DFT results

When amorphous In2O3 with one O atom replaced by F (charge +1, as a fluoride ion, with F bonded to In at 2.15 Å, In at 2.32 Å, In at 2.35 Å) is calculated with r²SCAN (remark: a learned potential made the glass), the highest defect-mode frequency in the harmonic, fixed-host approximation is 345 cm⁻¹ and the AIM charge q(F) of that atom is -0.79 e.
When GaP (F-43m) with Mg on 6.25% of the Ga sites (1.5×10²¹ cm⁻³) (periodic array of neutral dopants, at the undoped r2SCAN lattice, no spin-orbit coupling) is calculated with r²SCAN (remark: the same calculation in HSE06 missed its lab check), the theoretical doped-minus-undoped band gap difference using the host-like band edges is 0.012 eV.
When the reaction PtF6* → PtF5* + F* on Si-terminated PtSi(011) (axes b < a < c) precovered with 5.1 F per nm² (1.58 nm² cell) is calculated with harmonic transition-state theory on RPBE//rev-vdW-DF2 (remark: the barrier may be too high, as the path starts above the reactants' lowest state; the surface itself rearranges; the layer rearranges into a higher form than its reference, and a lower one may exist; a lower path, on which other bonds change too, may exist; any barrier to entering the layer is left out; may be too fast, as any rise to the separated fragments isn't counted; further bonds break past the saddle), the log10 of the reactive sticking coefficient at 300 °C, neglecting site blocking by the layer is 0.0.
We ran transition-state theory with Eckart tunneling on PW6B95-D3(BJ)//ωB97X-D3(BJ) on the gas-phase proton-transfer reaction In(CH3O)(CH3)2 + CH3OH → In(CH3O)2(CH3) + CH4 (remark: the same calculation in ωB97M-V missed its lab check on rates) and found that its log10 k at 100 °C (high-pressure limit, k in cm³ molecule⁻¹ s⁻¹) is -22.2, its log10 k at 200 °C (high-pressure limit, k in cm³ molecule⁻¹ s⁻¹) is -20.7, its log10 k at 300 °C (high-pressure limit, k in cm³ molecule⁻¹ s⁻¹) is -19.6 and its log10 k at 400 °C (high-pressure limit, k in cm³ molecule⁻¹ s⁻¹) is -18.8.
When an O atom (bonded to 1 Ga and 3 Zn at 1.85 to 2.24 Å) in amorphous gallium-zinc oxide (1:5 Ga:Zn) (defect-free, quenched sample 3) is calculated with HSE06 on r²SCAN geometries (remark: such values missed their lab check; a learned potential made the glass), the C_Q(¹⁷O) is 3.57 MHz.
When the first transition state in the aqueous oxidation of the Si-Ge bond of Si(GeH3)2(OH)-GeH3 (a cluster model of SiGe) by H2O2 with HF (3 further explicit waters, etchant at 1 mol/L, its parts already together, multistep oxidation; at this point: Si-O forms and 2 H transfers) is calculated with B3LYP-D4/C-PCM, the Si–Ge distance to the leaving group is 2.391 angstrom, the imaginary frequency magnitude is 222 cm⁻¹, the d(Si–O) of the forming bond is 2.581 angstrom and the angle of the bond being formed to the leaving-group bond is 77 deg.
When Rh(cyclo[C(CH2)CHCHCHCH]) adsorbate on O-covered Rh(211) at 5.6 O atoms per nm² (1.07 nm² cell) is calculated with rev-vdW-DF2 (remark: this method missed its lab check on clean surfaces; an adsorbate's ring lies on the surface, and has nearly left its metal; the search may have missed a lower arrangement of the layer; it binds differently on the clean surface), the coverage-induced change in adsorption energy from the clean surface (positive if weaker) is 0.70 eV.
We ran HSE06 on a Ge_{Al}-V_{N} pair in AlN (net spin 0 μB at charge -2 and 1 μB at charge -3) (remark: such values missed their lab check) and found that its PL FWHM (0 K, hole capture, initial charge -3) is 0.45 eV.
When the aqueous cleavage of the Hf-O bond of Hf(OH)3-OHf(OH)3 (a cluster model of HfO2) by NH2OH (by its O) (3 further explicit waters, etchant at 1 mol/L, a path on which the metal first binds the new group) is calculated with LC-ωPBE-D3(BJ)/SMD//B3LYP-D4 (remark: this method missed its lab check; the metal has fewer neighbors than in many solids, so may react far more easily than its film; the metal may hold too few waters; ωB97M-V's barriers on metals are below measured ones; forms with a further bridge, which can be much lower, were left out), the ΔG‡(25 °C, largest rise from reactants or any earlier minimum) is 53.0 kJ/mol and the common logarithm of the transition-state theory (TST) rate per bond per second in 1 molar etchant at 25 °C is 3.5.
We ran PBEsol on HSE06 geometries on interstitial O (charge -2; 2.8 Å into the amorphous HfO2 from the interface; nearest its centre are O at 0.0 Å, Hf at 2.0 Å and Hf at 2.3 Å) in a stack of amorphous SiO2 with an amorphous HfO2 overlayer (remark: atoms' shifts narrowly missed their lab check; one small model of the interface; includes a wider rearrangement of the stack; atoms move off their sites) and found that its initial-state shift in the 4f binding energy of one hafnium atom caused by the defect centered 2.6 Å away is -0.39 eV, its initial-state shift in the 1s binding energy of one oxygen atom caused by the defect centered 2.9 Å away is -0.28 eV, its initial-state shift in the 1s binding energy of one oxygen atom caused by the defect centered 3.0 Å away is -0.40 eV, its defect-induced O 1s core-level binding energy shift (initial-state approximation, single atom at 3.1 Å from the defect centre, lower-valued of 2 groups there) is -0.45 eV, its defect-induced initial-state O 1s binding-energy shift for one atom 3.1 Å from the defect center (higher-valued of 2 site types at that distance) is -0.22 eV and its initial-state O 1s core-electron binding energy shift (ΔCEBE) induced by the defect on one atom lying 3.3 Å from its centre, the 3rd of 3 classes at that radius from highest to lowest value is -0.80 eV.
We ran B3LYP-D4/C-PCM with no outer waters on aqueous [Ca(SO4)(H2O)7] (square antiprismatic, singlet, ligand bound by 1 sulfuryl O; ligand, in any protonation state: sulfate) and found that its largest harmonic vibrational wave number ν̃ is 3849 cm⁻¹.
When a Si atom (bonded to 1 Cl at 2.14 Å and 3 Si at 2.31 to 2.41 Å; bonded to the added Cl; 1.0 Å into the Si from the interface) at a Si dangling bond (backed by three Si) with added Cl (charge 0; at the interface) in a stack of Si(001)–HfO2 interface is calculated with PBEsol ΔSCF on HSE06 geometries (remark: atoms' shifts narrowly missed their lab check; one small model of the interface; the frozen core made Si's shifts 12% too large in test molecules), the Si 2p core-level binding-energy shift ΔEB from the average peak position inside the pristine silicon is 0.62 eV, the silicon 2p chemical shift excluding final-state screening, referred to the average photoemission line inside the Si without the defect is 0.48 eV and the final-state relaxation part of the Si 2p chemical shift vs. the average line inside defect-free silicon is 0.14 eV.
We ran HSE06 on Mn_{Al} in rhombohedral AlLaO3 [No. 167] (net spin 4 μB at charge 0 and 5 μB at charge -1) and found that its acceptor ionization energy (0/-1) is 3.53 eV and its trap depth Ec − Et (0/-1) is 1.93 eV.
We ran HSE06 on r²SCAN geometries on the O atom (of those within 4 Å) whose 1s level changes most at an O vacancy holding one H (charge +1) in amorphous multicomponent oxide with In, Ga and Zn cations in a mole ratio of 1:2:1 (remark: such values missed their lab check; a learned potential made the glass; some sites include a lasting rearrangement of the glass) and found that its absolute value of C_Q(¹⁷O), averaged over 24 sites is 4.70 MHz, its minimum magnitude of the ¹⁷O quadrupolar coupling constant C_Q over 24 sites is 1.72 MHz, its maximum absolute nuclear quadrupole coupling constant C_Q of oxygen-17 among 24 sites is 7.05 MHz, its 1σ spread in the magnitude of C_Q(¹⁷O) across 24 sites is 1.68 MHz, its mean magnitude of the ¹⁷O quadrupolar coupling constant C_Q over the 5 sites coordinated by 2 Ga and 1 Zn is 5.62 MHz and its mean magnitude of the ¹⁷O quadrupolar coupling constant C_Q over the 3 sites coordinated by 2 In and 1 Ga is 5.81 MHz.
We ran r²SCAN on a single O atom inserted into amorphous TaB2 (mean over cells) (remark: not checked against measurements; a saddle's energy may be too low, if the glass itself settled; a most stable site has a host atom moved to another place, and a lower one may have been missed; one hop may have a higher saddle; an unconverged hop may be higher; a learned potential made the glass) and found that its ΔZPE of the diffusion activation energy is -0.02 eV.
When Bi_4 cluster on the clean RuO2(110) surface (unreacted with the surface) is calculated with RPBE (remark: the same calculation in r2SCAN+rVV10 missed its lab check; the slab's magnetism may be an artefact), the energy difference between heaped or upright and flat-lying structures (former minus latter) is 0.20 eV.